Q: What does r2SCAN give for ThAl2(11-20) surface [No. 191] (slab thickness = 4.4 Å)?
A: The mean distance to the nearest neighbour is 2.789 Å, the distance between the film's outermost nuclei is 2.351 Å and the shortest distance between two atoms is 2.601 Å.

Task: estimate the PBE result for HfWN2(11-20) surface [No. 187] (slab thickness = 3.7 Å).
Answer: mean distance to the nearest neighbour 2.041 Å, distance between the film's outermost nuclei 2.525 Å and shortest distance between two atoms 2.018 Å

Q: What does PBE give for orthorhombic MgSiN2(100) surface [No. 33] (slab thickness = 10.6 Å)?
A: The mean distance to the nearest neighbour is 1.790 Å, the distance between the film's outermost nuclei is 9.056 Å and the shortest distance between two atoms is 1.650 Å.

Q: What does PBE give for the (010) surface of CaMgC4 [Cm] (5.5 Å film)?
A: The mean distance to the nearest neighbour is 1.599 Å, the distance between the film's outermost nuclei is 4.409 Å and the shortest distance between two atoms is 1.252 Å.

Task: estimate the PBEsol result for monoclinic HfO2(001) surface (slab thickness = 10.3 Å).
Answer: mean distance to the nearest neighbour 2.019 Å, distance between the film's outermost nuclei 9.951 Å and shortest distance between two atoms 1.957 Å

Q: What does PBE give for TiWAl4(010) surface [No. 38] (slab thickness = 7.7 Å)?
A: The mean distance to the nearest neighbour is 2.692 Å, the distance between the film's outermost nuclei is 6.224 Å and the shortest distance between two atoms is 2.564 Å.

Task: estimate the PBE result for AlCu(100) surface [No. 12] (slab thickness = 12.9 Å).
Answer: mean distance to the nearest neighbour 2.585 Å, distance between the film's outermost nuclei 10.84 Å and shortest distance between two atoms 2.562 Å

Q: What does r2SCAN give for Ga4AlAs5(11-20) surface [No. 8] (slab thickness = 4.0 Å)?
A: The mean distance to the nearest neighbour is 2.389 Å, the distance between the film's outermost nuclei is 2.492 Å and the shortest distance between two atoms is 2.386 Å.

Task: estimate the PBE result for the (100) surface of BaYAs [I4/mmm] (4.5 Å film).
Answer: mean distance to the nearest neighbour 3.028 Å, distance between the film's outermost nuclei 4.445 Å and shortest distance between two atoms 2.825 Å

Q: What does PBE give for the (11-20) surface of ZrTaCN [P3m1] (6.3 Å film)?
A: The mean distance to the nearest neighbour is 2.116 Å, the distance between the film's outermost nuclei is 4.833 Å and the shortest distance between two atoms is 2.050 Å.

Q: What does PBEsol give for CaBi2(001) surface [No. 63] (slab thickness = 6.8 Å)?
A: The mean distance to the nearest neighbour is 3.242 Å, the distance between the film's outermost nuclei is 4.761 Å and the shortest distance between two atoms is 3.096 Å.

Task: estimate the PBE result for K2PdAs2(100) surface [No. 63] (slab thickness = 6.6 Å).
Answer: mean distance to the nearest neighbour 2.759 Å, distance between the film's outermost nuclei 3.939 Å and shortest distance between two atoms 2.448 Å